Computed values

Q: What does HSE06+D3(BJ) give for C6F4BrNO [P21, monoclinic] (remark: doubtful: it includes the strain energy of another functional's geometry)?
A: The formation energy is -0.43 eV per atom.

Q: What does HSE give for Cu2ZnGeS4 [Ama2] (-1.5% biaxial strain in the (100) plane)?
A: The calculated band gap is 0.00 eV.
When unstrained Cu2ZnGeS4 (wurtz-stannite, Pmn21) is measured, the band gap is 2.25 eV (direct).

Task: estimate the vdW-DF2 result for alpha-triphosphorus pentanitride [C2/c, monoclinic].
Answer: calculated band gap 3.65 eV
When P3N5 (amorphous) is measured, the optical gap is 5.1 eV (film, approximate value).

Task: estimate the r2SCAN+D3(BJ) result for AlGaInTe3 [Cm, monoclinic] (+0.8% (001) biaxial strain).
Answer: electron effective mass 0.26 electron masses